compound, symmetry, case, theory, result
(110)-oriented LaY2In3 surface, "P4/mmm, tetragonal", 5.3 Å film, PBEsol, surface energy 1.0 J/m²
(010)-oriented TiCoNi2Al2 surface, "Cmmm, orthorhombic", 6.2 Å film, HSE06, theoretical E_g 0.0 eV